DFT results

Within PBEsol ΔSCF on r2SCAN+rVV10 geometries, an O atom (in C4H9Cl2HfO; bonded to C and Hf; accepting an H bond from O) of the adsorbed product of the step O-HfCl3* + tBuOH → O-HfCl2(OtBu)* + HCl (earlier: HfCl4 binds at O-H and loses Cl as HCl) on low-cristobalite SiO2 (101) facet terminated by single silanols at 4.9/nm² (coverage 0.61 per nm²) (remark: its lab check passed, but had no case like this; the product may have lower forms) is found to have a binding energy Eb of the oxygen 1s level with respect to the vacuum level of the surface without adsorbates (calibrated to one measured line) of 537.04 eV and an O 1s BE shift from the substrate signal of -0.91 eV.